[r2SCAN with HSE06 band edges] α-Si3N4 (P31c, No. 159), N-site As, Wyckoff 6c, CN = 3 (Si), d_avg = 1.73 Å: ZPL position for electron capture by a center of charge +1 = 4.77 eV, lattice relaxation energy for electron capture by the +1 charge state = 0.78 eV, mean phonon energy ħω for electron capture at q = +1 = 79 meV, S (Huang–Rhys, lower bound) for e⁻ capture at q = +1 = 9.9, classical barrier for nonradiative electron capture in the +1 charge state = 5.07 eV, emission linewidth at 300 K for electron capture by the +1 charge state = 0.61 eV
[DD-RSH-CAM] 4H-SiC, Si-site Pd, site 2b, first coordination shell 4 × C, average site–C distance 1.89 Å: ZPL position for electron capture by a center of charge 0 = 1.74 eV, lattice relaxation energy for electron capture by the 0 charge state = 0.29 eV, mean phonon energy ħω for electron capture at q = 0 = 84 meV, S (Huang–Rhys, lower bound) for e⁻ capture at q = 0 = 3.5, classical barrier for nonradiative electron capture in the 0 charge state = 1.79 eV, luminescence peak if a centre of charge 0 captures an electron radiatively = 1.45 eV
[r2SCAN+rVV10 with HSE06 band edges] 2H-WSe2 (P63/mmc), Ag on W's site (remark: a lower state may be missing): ZPL position for electron capture by a center of charge 0 = 0.81 eV, lattice relaxation energy for electron capture by the 0 charge state = 0.08 eV, emission linewidth at 300 K for electron capture by the 0 charge state = 0.15 eV
[DD-RSH-CAM] orthorhombic ordered Hf0.5Zr0.5O2 (Cmmm, No. 65), Hf-site Ge: ZPL position for electron capture by a center of charge +1 = 4.97 eV, lattice relaxation energy for electron capture by the +1 charge state = 1.64 eV, mean phonon energy ħω for electron capture at q = +1 = 52 meV, S (Huang–Rhys, lower bound) for e⁻ capture at q = +1 = 31.6, classical barrier for nonradiative electron capture in the +1 charge state = 1.69 eV, luminescence peak if a centre of charge +1 captures an electron radiatively = 3.33 eV
[r2SCAN+rVV10 with HSE06 band edges] hexagonal BN, interstitial Pt atom (remark: a lower state may be missing): ZPL for capture of a valence-band hole (initial charge state -2) = 4.11 eV, relaxation energy for hole capture in charge state -2 = 1.09 eV, ⟨ħω⟩ (h⁺ capture, initial q = -2) = 72 meV, lower bound on the Huang–Rhys factor S for hole capture in charge state -2 = 15.3, classical barrier height Eb for nonradiative h⁺ capture at q = -2 = 2.09 eV, luminescence band width at 300 K for capture of a hole by the defect with charge -2 = 0.70 eV
[DD-RSH-CAM] alpha-AlF3 (R-3c), interstitial Ru (remark: a lower state may be missing; the guest may have taken a host atom's site; this method missed its lab check on levels): ZPL position for electron capture by a center of charge +3 = 9.34 eV, lattice relaxation energy for electron capture by the +3 charge state = 1.87 eV, luminescence peak if a centre of charge +3 captures an electron radiatively = 7.48 eV, emission linewidth at 300 K for electron capture by the +3 charge state = 0.83 eV
[r2SCAN with HSE06 band edges] orthorhombic YF3, Y-site Ge (remark: this method missed its lab check on levels): ZPL position for electron capture by a center of charge +1 = 5.42 eV, lattice relaxation energy for electron capture by the +1 charge state = 3.46 eV, mean phonon energy ħω for electron capture at q = +1 = 51 meV, S (Huang–Rhys, lower bound) for e⁻ capture at q = +1 = 68.4, classical barrier for nonradiative electron capture in the +1 charge state = 0.28 eV, emission linewidth at 300 K for electron capture by the +1 charge state = 1.14 eV
[HSE06] Y3Al5O12 garnet, Y-site Ti (remark: this method missed its lab check on levels): ZPL position for electron capture by a center of charge +1 = 3.34 eV, lattice relaxation energy for electron capture by the +1 charge state = 1.21 eV, mean phonon energy ħω for electron capture at q = +1 = 74 meV, S (Huang–Rhys, lower bound) for e⁻ capture at q = +1 = 16.3, classical barrier for nonradiative electron capture in the +1 charge state = 0.94 eV, luminescence peak if a centre of charge +1 captures an electron radiatively = 2.13 eV
[HSE06] cubic Y2O3 (Ia-3, No. 206), interstitial K atom (remark: the carriers may be the host's own; a lower state may be missing; this method missed its lab check on levels): ZPL for capture of a valence-band hole (initial charge state 0) = 4.78 eV, relaxation energy for hole capture in charge state 0 = 1.25 eV, ⟨ħω⟩ (h⁺ capture, initial q = 0) = 51 meV, lower bound on the Huang–Rhys factor S for hole capture in charge state 0 = 24.7, classical barrier height Eb for nonradiative h⁺ capture at q = 0 = 2.48 eV, free-to-bound emission peak (radiative hole capture, initial q = 0) = 3.53 eV
[r2SCAN with HSE06 band edges] zinc-blende GaP, interstitial Co atom (remark: a lower state may be missing): ZPL for capture of a valence-band hole (initial charge state 0) = 1.39 eV, relaxation energy for hole capture in charge state 0 = 0.39 eV, luminescence band width at 300 K for capture of a hole by the defect with charge 0 = 0.34 eV
[r2SCAN+rVV10 with HSE06 band edges] t-Te, interstitial N atom (remark: an unsure finite-size correction; a lower state may be missing; a charge may not be stable; this method missed its lab check on levels): ZPL position for electron capture by a center of charge 0 = 0.39 eV
[r2SCAN with HSE06 band edges] monoclinic YAl3N4 (Cm, No. 8), interstitial C atom, chemically ordered alloy (remark: a lower state may be missing): ZPL position for electron capture by a center of charge +2 = 1.88 eV, lattice relaxation energy for electron capture by the +2 charge state = 1.52 eV
[DD-RSH-CAM] tetragonal perovskite BaTiO3, Ba-site La (remark: the perfect host is probably unstable at 0 K; this method missed its lab check on levels): ZPL for capture of a valence-band hole (initial charge state 0) = 3.66 eV, relaxation energy for hole capture in charge state 0 = 1.10 eV, ⟨ħω⟩ (h⁺ capture, initial q = 0) = 84 meV, lower bound on the Huang–Rhys factor S for hole capture in charge state 0 = 13.1, classical barrier height Eb for nonradiative h⁺ capture at q = 0 = 1.48 eV, free-to-bound emission peak (radiative hole capture, initial q = 0) = 2.56 eV
[r2SCAN with HSE06 band edges] monoclinic HfO2, Hf-site Sn: ZPL for capture of a valence-band hole (initial charge state -2) = 4.22 eV, relaxation energy for hole capture in charge state -2 = 0.98 eV, ⟨ħω⟩ (h⁺ capture, initial q = -2) = 65 meV, lower bound on the Huang–Rhys factor S for hole capture in charge state -2 = 15.1, classical barrier height Eb for nonradiative h⁺ capture at q = -2 = 2.68 eV, luminescence band width at 300 K for capture of a hole by the defect with charge -2 = 0.64 eV
[r2SCAN with HSE06 band edges] ZnInGaO4 (R3m), Ag on In's site: ZPL position for electron capture by a center of charge +1 = 1.95 eV, lattice relaxation energy for electron capture by the +1 charge state = 0.82 eV, mean phonon energy ħω for electron capture at q = +1 = 59 meV, S (Huang–Rhys, lower bound) for e⁻ capture at q = +1 = 13.9, classical barrier for nonradiative electron capture in the +1 charge state = 0.39 eV, emission linewidth at 300 K for electron capture by the +1 charge state = 0.58 eV
[HSE06] cubic CaF2 (Fm-3m, No. 225), Ca-site Ge (remark: a charge may not be stable): ZPL for capture of a valence-band hole (initial charge state -1) = 8.01 eV, relaxation energy for hole capture in charge state -1 = 2.59 eV, ⟨ħω⟩ (h⁺ capture, initial q = -1) = 34 meV, lower bound on the Huang–Rhys factor S for hole capture in charge state -1 = 75.7, classical barrier height Eb for nonradiative h⁺ capture at q = -1 = 2.83 eV, free-to-bound emission peak (radiative hole capture, initial q = -1) = 5.42 eV
[DD-RSH-CAM] alpha-Al2O3 (R-3c, No. 167), Al-site K (remark: a charge may not be stable): ZPL position for electron capture by a center of charge -1 = 6.55 eV, lattice relaxation energy for electron capture by the -1 charge state = 1.68 eV, mean phonon energy ħω for electron capture at q = -1 = 89 meV, S (Huang–Rhys, lower bound) for e⁻ capture at q = -1 = 18.9, classical barrier for nonradiative electron capture in the -1 charge state = 3.54 eV, luminescence peak if a centre of charge -1 captures an electron radiatively = 4.87 eV
[HSE06] monoclinic ordered Sc0.125Al0.875N (Cm, No. 8), Sc-site Fe, chemically ordered alloy (remark: this method missed its lab check on levels): ZPL for capture of a valence-band hole (initial charge state -1) = 3.57 eV, relaxation energy for hole capture in charge state -1 = 0.67 eV, ⟨ħω⟩ (h⁺ capture, initial q = -1) = 88 meV, lower bound on the Huang–Rhys factor S for hole capture in charge state -1 = 7.7, classical barrier height Eb for nonradiative h⁺ capture at q = -1 = 3.14 eV, free-to-bound emission peak (radiative hole capture, initial q = -1) = 2.90 eV
[HSE06] cristobalite-like GeSe2 (I-42d, No. 122), Ge-site Ta (remark: this method missed its lab check on levels): ZPL position for electron capture by a center of charge +1 = 1.37 eV, lattice relaxation energy for electron capture by the +1 charge state = 0.17 eV, mean phonon energy ħω for electron capture at q = +1 = 28 meV, S (Huang–Rhys, lower bound) for e⁻ capture at q = +1 = 6.1, classical barrier for nonradiative electron capture in the +1 charge state = 2.12 eV, luminescence peak if a centre of charge +1 captures an electron radiatively = 1.20 eV
[r2SCAN+rVV10 with HSE06 band edges] tungstenite (WS2) (P6_3/mmc, No. 194), W-site Sr (remark: not converged with the cell's size; a lower state may be missing): ZPL for capture of a valence-band hole (initial charge state -2) = 0.86 eV, relaxation energy for hole capture in charge state -2 = 0.06 eV, luminescence band width at 300 K for capture of a hole by the defect with charge -2 = 0.14 eV
[HSE06] GaAl7N8 (Cm), Ti on Ga's site, an ordered alloy (remark: this method missed its lab check on levels): ZPL for capture of a valence-band hole (initial charge state 0) = 3.52 eV, relaxation energy for hole capture in charge state 0 = 0.84 eV, ⟨ħω⟩ (h⁺ capture, initial q = 0) = 88 meV, lower bound on the Huang–Rhys factor S for hole capture in charge state 0 = 9.6, classical barrier height Eb for nonradiative h⁺ capture at q = 0 = 2.15 eV, free-to-bound emission peak (radiative hole capture, initial q = 0) = 2.68 eV
[DD-RSH-CAM] wurtzite CdS, interstitial Al atom (remark: a lower state may be missing; the guest may have taken a host atom's site; a charge may not be stable; this method missed its lab check on levels): ZPL for capture of a valence-band hole (initial charge state +2) = 2.07 eV, relaxation energy for hole capture in charge state +2 = 0.53 eV, ⟨ħω⟩ (h⁺ capture, initial q = +2) = 31 meV, lower bound on the Huang–Rhys factor S for hole capture in charge state +2 = 17.0, classical barrier height Eb for nonradiative h⁺ capture at q = +2 = 1.11 eV, free-to-bound emission peak (radiative hole capture, initial q = +2) = 1.53 eV
[DD-RSH-CAM] cubic diamond (C), substitutional Sn (remark: not converged with the cell's size): ZPL position for electron capture by a center of charge +1 = 5.17 eV, lattice relaxation energy for electron capture by the +1 charge state = 0.18 eV, mean phonon energy ħω for electron capture at q = +1 = 149 meV, S (Huang–Rhys, lower bound) for e⁻ capture at q = +1 = 1.2, classical barrier for nonradiative electron capture in the +1 charge state = 35.48 eV, luminescence peak if a centre of charge +1 captures an electron radiatively = 4.99 eV
[r2SCAN with HSE06 band edges] bixbyite Sc2O3, Sc-site As, lattice site of multiplicity 8 and Wyckoff letter a, bonded to 6 O, bond lengths averaging 2.12 Å: ZPL position for electron capture by a center of charge +1 = 3.26 eV, lattice relaxation energy for electron capture by the +1 charge state = 1.24 eV, mean phonon energy ħω for electron capture at q = +1 = 58 meV, S (Huang–Rhys, lower bound) for e⁻ capture at q = +1 = 21.3, classical barrier for nonradiative electron capture in the +1 charge state = 0.82 eV, emission linewidth at 300 K for electron capture by the +1 charge state = 0.70 eV